DFT results

dissociative ionization of gaseous Ga(NH<sub>2</sub>)<sub>2</sub> to Ga(NH<sub>2</sub>)⁺ + NH<sub>2</sub> + 2e⁻ by electron impact by B2GP-PLYP-D3(BJ)//ωB97X-D3(BJ) (remark: not checked against measurements) → thermodynamic threshold (T = 0 K) 10.15 eV
gas-phase electron-impact dissociative ionization Rh(SiH<sub>3</sub>)(CO)<sub>3</sub> + e⁻ → CO⁺ + Rh(SiH<sub>3</sub>)(CO)<sub>2</sub> + 2e⁻ by r2SCAN-D4//ωB97X-D3(BJ) (remark: not checked against measurements) → thermodynamic threshold (T = 0 K) 15.36 eV
the gas-phase ion-pair formation e⁻ + ScCl2(OEt) → ScCl2⁻ + OEt⁺ (rearranged) + e⁻ by PBE0-D3(BJ)//ωB97X-D3(BJ) (remark: not checked against measurements) → thermodynamic threshold (T = 0 K) 9.87 eV
gas-phase dissociative ionization e⁻ + nPrOH → CH3CH2CH2O + H⁺ + 2 e⁻, parent molecule: 1-propanol by PBE0-D3(BJ)//ωB97X-D3(BJ) → thermodynamic threshold (T = 0 K) 17.81 eV
gas-phase dissociative electron attachment e⁻ + SiEt(OMe)3 → Si(OMe)3⁻ + C2H5 by r2SCAN-D4//ωB97X-D3(BJ) (remark: not checked against measurements) → thermodynamic threshold (T = 0 K) 2.36 eV
polar dissociation of an isolated PtI<sub>3</sub> molecule to PtI<sub>2</sub>⁺ and I⁻ by electron impact by CCSD(T)//ωB97X-D3(BJ) (remark: not checked against measurements) → thermodynamic threshold (T = 0 K) 7.55 eV
Br atom elimination from IrBr<sub>3</sub> upon gas-phase electron capture to leave the IrBr<sub>2</sub>⁻ anion by ωB97M-V//ωB97X-D3(BJ) (remark: not checked against measurements) → thermodynamic threshold (T = 0 K) -1.35 eV
Br atom elimination from NiBr(NH<sub>2</sub>) upon gas-phase electron capture to leave the Ni(NH<sub>2</sub>)⁻ anion by PBE0-D3(BJ)//ωB97X-D3(BJ) (remark: not checked against measurements; a ground state's spin is unsure) → thermodynamic threshold (T = 0 K) 2.95 eV
gas-phase ion-pair formation e⁻ + AsMe2(iPr) → AsMe2⁻ + iPr⁺ + e⁻ by CCSD(T)//ωB97X-D3(BJ) (remark: not checked against measurements) → thermodynamic threshold (T = 0 K) 9.30 eV
the gas-phase dissociative ionization e⁻ + BH3(SMe2) → BH3 + Me2S⁺ + 2 e⁻ by CCSD(T)//ωB97X-D3(BJ) (remark: not checked against measurements) → thermodynamic threshold (T = 0 K) 9.69 eV
gas-phase dissociative electron attachment e⁻ + AsHPh → AsPh + H⁻ by B2GP-PLYP-D3(BJ)//ωB97X-D3(BJ) (remark: not checked against measurements) → thermodynamic threshold (T = 0 K) 2.30 eV
gas-phase dissociative ionization e⁻ + Se(NEtMe)(OH) → Se(NEtMe)⁺ + OH + 2 e⁻ by CCSD(T)//ωB97X-D3(BJ) (remark: not checked against measurements) → thermodynamic threshold (T = 0 K) 10.11 eV
F-atom loss on electron ionization of gaseous AsHF<sub>2</sub> (products: AsHF⁺ + F + 2 e⁻) by CCSD(T)//ωB97X-D3(BJ) (remark: not checked against measurements) → thermodynamic threshold (T = 0 K) 13.86 eV
the gas-phase dissociative electron attachment e⁻ + 4-NCC6H4NH2 → C7H5N2 (SMILES N#Cc1ccc([NH])cc1) + H⁻, parent molecule: 4-aminobenzonitrile by r2SCAN-D4//ωB97X-D3(BJ) (remark: not checked against measurements) → thermodynamic threshold (T = 0 K) 3.13 eV
gas-phase dissociative ionization e⁻ + Mg(NH2)(NEtMe) → Mg(NH2)⁺ + NEtMe + 2 e⁻ by r2SCAN-D4//ωB97X-D3(BJ) (remark: not checked against measurements) → thermodynamic threshold (T = 0 K) 9.87 eV
polar dissociation of an isolated GeFBr<sub>2</sub> molecule to GeBr<sub>2</sub>⁺ and F⁻ by electron impact by B2GP-PLYP-D3(BJ)//ωB97X-D3(BJ) (remark: not checked against measurements) → thermodynamic threshold (T = 0 K) 9.48 eV